{"formula": "gas-phase dissociation SnMe2(OMe)2 → SnMe(OMe)2 + CH3", "xc": "r2SCAN-D4//ωB97X-D3(BJ)", "remark": "not checked against measurements", "bond dissociation energy D_0 [eV]": 2.55}
{"formula": "InGaZnO₄ (amorphous, low density, 5.24 g/cm³)", "case": "O atom (bonded to 2 In and 2 Ga; 2.97 Å from the defect) at an O vacancy holding one H (charge +1; as H on metal; the missing O was bonded to 2 Ga and 1 Zn; nearest metals Ga at 1.9 Å, Zn at 2.7 Å, Ga at 3.1 Å, Zn at 3.2 Å and Ga at 3.3 Å)", "xc": "r²SCAN", "remark": "not checked against measurements; a learned potential made the glass; without the cell's charged background, about 0.2 eV higher per unit of positive charge; with the core hole its sign may differ", "initial-state O 1s core-level shift (CLS) from the mean O binding energy in the defect-free film [eV]": 0.38, "initial-state oxygen 1s core-electron binding energy minus that of the same atom without the defect [eV]": 0.07}
{"formula": "TiHN adsorbed on N/Ti-terminated TiN(100)", "xc": "RPBE//rev-vdW-DF2", "remark": "the same calculation in rev-vdW-DF2 missed its lab check", "formation energy relative to Ti(s), NH₃(g) and H₂(g) [eV]": 0.80}
{"formula": "orthorhombic NiSi (nickel silicide)", "sg": "Pnma, no. 62", "case": "substrate-free layer, 1.28 nm thick, parallel to the (100) plane, 20 atomic planes, both surfaces ending in Si 0.87 Å above the adjacent Ni plane as cut", "xc": "r²SCAN", "Fermi-level DOS per atom [states/(eV atom)]": 0.409}
{"formula": "cubic Ru-Al compound RuAl", "sg": "Pm-3m, no. 221", "case": "[001]-oriented step edge on the (110) face, single-height unreconstructed steps separated by 6.3 Å terraces on (210), edge termination ranked second in stability by PBEsol at the centre of the chemical potential window, lowest coordination number 8 on Ru, 0.5 Al atoms missing per period with respect to bulk and terraces", "xc": "GGA-PBEsol", "drop in ledge energy per repeat length on geometry optimization [meV]": 156, "additional missing neighbours per period along the step compared with the terraces (within 3.09 Å)": 2, "unit cell length along the step edge [Å]": 2.98, "height difference between adjacent terraces [Å]": 2.11}
{"formula": "gaseous InMe2F", "xc": "PBE0-D3(BJ)", "r(In-C) between the central atom and the ligand [Å]": 2.132, "r(In-F) between the central atom and the ligand [Å]": 1.982, "intrinsic atomic orbital charge on the central In [e]": 1.22, "q(In) of the central atom from Bader analysis [e]": 1.43}
{"formula": "a-In–Ga–Zn–O with cation ratio In:Ga:Zn = 1:2:1", "case": "O vacancy holding one H (charge 0; as H on metal; the missing O was bonded to 2 In and 1 Ga; nearest metals Zn at 1.7 Å, Ga at 1.9 Å, In at 2.4 Å, In at 2.5 Å and In at 3.8 Å)", "xc": "HSE", "remark": "not checked against measurements; a learned potential made the glass; it may ionize in a larger cell", "relative energy E_rel (zero at the mean of the two neighboring charge states, positive for a never-stable form) [eV]": 0.67}
{"formula": "B4 ZnO", "case": "Ag atom occupying a Zn lattice site (AgZn), M_tot = 2 μ_B at q = +1, M_tot = 1 μ_B at q = 0", "xc": "DD-r2SCAN", "remark": "such values missed their lab check", "energy released on relaxing charge state +1 from the equilibrium geometry of charge state 0 to its own [eV]": 0.54, "HR factor, q = +1, starting at the q = 0 geometry": 19, "effective mode energy in charge state +1, one-dimensional +1/0 configuration coordinate [meV]": 20, "energy released on relaxing charge state 0 from the equilibrium geometry of charge state +1 to its own [eV]": 0.65, "HR factor, q = 0, starting at the q = +1 geometry": 22, "effective mode energy in charge state 0, one-dimensional +1/0 configuration coordinate [meV]": 23}
{"formula": "decomposition of surface-bound (CH₃)₃CNH₂ to surface-bound (CH₃)₃CNH and hydrogen adatom on Mo(110)", "xc": "harmonic transition-state theory on optB88-vdW//rev-vdW-DF2", "remark": "the same calculation in rev-vdW-DF2 missed its lab check on barriers", "log10 k_fwd (s⁻¹) at 200 °C": 6.5, "log10 k_fwd (s⁻¹) at 300 °C": 7.6, "log10 k_fwd (s⁻¹) at 400 °C": 8.4, "log₁₀(k_−1/s⁻¹), reverse step, per site with θ = 1 for each reacting adsorbate, T = 300 °C": -0.3, "log10 of the fraction of gas-phase collisions with the surface that lead to reaction at 300 °C": 0.0}
{"formula": "amorphous In-Ga-O with In:Ga = 2:1", "case": "O atom (bonded to 2 In and 1 Ga; to 3 In and 1 Ga without the defect; 2.71 Å from the defect) at an O vacancy (charge 0; the missing O was bonded to 1 In and 2 Ga; nearest metals Ga at 2.0 Å, In at 2.1 Å, Ga at 2.3 Å, In at 2.4 Å and In at 3.2 Å)", "xc": "LAK on r2SCAN geometries", "remark": "such values missed their lab check; a learned potential made the glass; the sign means little, as η is near 1", "¹⁷O NMR quadrupolar coupling parameter C_Q [MHz]": -4.71}
{"formula": "H-Si(111) surface with each top Si atom singly terminated", "case": "etch step (*Si)3Si• + COF2(g) → (*Si)3SiF + COF(g) (the dangling bond taking F from COF2), periodic slab with a lateral area of 1.15 nm²", "xc": "transition-state theory on HSE06-D3(BJ)//r2SCAN+rVV10 with a ωB97M-V cluster correction", "remark": "r2SCAN+rVV10 missed its lab check on barriers; a lower path may exist; semilocal DFT tends to lower or remove radicals' barriers", "base-10 logarithm of the reaction rate in s⁻¹ per unoccupied site, starting from the gaseous reactant at 1 Torr and 25 °C": -19.1, "base-10 logarithm of the reaction rate in s⁻¹ per unoccupied site, starting from the gaseous reactant at 1 Torr and 250 °C": -9.6, "base-10 logarithm of the reaction rate in s⁻¹ per unoccupied site, starting from the gaseous reactant at 1 Torr and 600 °C": -4.4, "log₁₀ of the surface reaction rate constant k (s⁻¹) from the adsorbed state at 25 °C": -10.8, "log₁₀ of the surface reaction rate constant k (s⁻¹) from the adsorbed state at 250 °C": -0.6}
{"formula": "free pair of neutral niobium and indium atoms", "case": "head-on approach along the lowest potential curve found, at the stated c.m. energy", "xc": "scalar-relativistic ωB97M-V", "remark": "not checked against measurements", "classical turning point at 1 eV [Å]": 2.155, "classical turning point at 3 eV [Å]": 2.025, "classical turning point at 10 eV [Å]": 1.776, "classical turning point at 30 eV [Å]": 1.504, "classical turning point at 100 eV [Å]": 1.199, "classical turning point at 300 eV [Å]": 0.937}
{"formula": "amorphous SiO2 with 4.1 OH per nm²", "case": "MoO2Cl2 adsorbed on a full inhibitor layer of butanoic acid (bound by nPrCOOH + OH* → C4H7O2* + H2O; 3.4 per nm²), less one molecule per cell,, 1.45 nm² cell", "xc": "rev-vdW-DF2//r2SCAN+rVV10", "remark": "not checked against measurements; one patch of a glass that a learned potential made; the slab has a lower form", "non-dissociative adsorption energy (negative if bound) [eV]": -0.64}
{"formula": "decomposition of surface-bound CH₃N(C)CH₂CH(CH₂)O to surface-bound CH₃N(C)CH₂CHCH₂ and oxygen adatom on Ni(111)", "xc": "harmonic transition-state theory on optB88-vdW//rev-vdW-DF2", "remark": "the same calculation in rev-vdW-DF2 missed its lab check on barriers", "log10 k_fwd (s⁻¹) at 200 °C": 9.1, "log10 k_fwd (s⁻¹) at 300 °C": 9.8, "log10 k_fwd (s⁻¹) at 400 °C": 10.3, "log₁₀(k_−1/s⁻¹), reverse step, per site with θ = 1 for each reacting adsorbate, T = 300 °C": 3.4}
{"formula": "hydrogenated amorphous silicon nitride (a-SiN:H, 20 at.% H, Si₄₄N₆₂H₂₆ supercell)", "case": "reaction Si-N + CH3OH → Si-OCH3 + H-N of one molecule with one Si-N bond, at one 1.79 Å bond picked for a low transition state, with the attacked Si bonded to 1 H and 3 N, and the leaving N to 1 H and 2 Si at angles of 119° and 126° to the bond", "xc": "PBE0-D3(BJ) on r2SCAN+rVV10 geometries", "remark": "the same calculation in r2SCAN+rVV10 missed its lab check on reaction energies; the glass is a bond-switching model; includes a lasting rearrangement of the glass", "energy of the product minus that of the free molecule plus the empty glass [eV]": -0.99}
{"formula": "cubic Nb", "sg": "Im-3m, no. 229", "case": "Si diffusion by exchange with a vacancy, on the Nb sublattice, in a pair with one Nb vacancy", "xc": "RPBE on r2SCAN geometries", "remark": "not checked against measurements", "activation energy for migration in three dimensions [eV]": 0.83, "energy of the highest solute–vacancy exchange transition state above the lowest-energy solute–vacancy pair [eV]": 0.83, "E_b(solute–vacancy), with E_b > 0 for attraction [eV]": 0.44}